{"compound": "Sn2VBr6", "space_group": "P2_1/c, No. 14", "method": "HSE06", "calculated direct gap Eg^dir [eV]": 2.62, "calculated Eg (with SOC) [eV]": 2.52}
{"compound": "Fr2Pb2O3", "space_group": "I2_13, No. 199", "method": "HSE06", "calculated direct gap Eg^dir [eV]": 2.50, "calculated Eg (with SOC) [eV]": 1.88, "calculated spin-orbit-corrected direct band-gap energy [eV]": 1.88}
{"compound": "BSeCl", "space_group": "C2/m, No. 12", "method": "r2SCAN+rVV10", "calculated direct gap Eg^dir [eV]": 2.45}
{"compound": "ordered Rb1.5Na0.5ZnF4", "space_group": "P-3m1, No. 164", "method": "HSE06", "calculated direct gap Eg^dir [eV]": 7.16, "calculated Eg (with SOC) [eV]": 7.15}
{"compound": "NaCeVF6", "space_group": "P-31c, No. 163", "method": "HSE06", "calculated direct gap Eg^dir [eV]": 3.72}
{"compound": "Sr2GaO3Cl", "space_group": "P4/nmm", "method": "HSE06", "calculated direct gap Eg^dir [eV]": 4.74, "calculated Eg (with SOC) [eV]": 4.15}
{"compound": "monoclinic Ba2CoSi2O7", "method": "HSE06", "calculated direct gap Eg^dir [eV]": 4.80}
{"compound": "K2PmPuO6", "space_group": "Fm-3m", "method": "HSE06", "remark": "4f levels left out", "calculated direct gap Eg^dir [eV]": 3.30}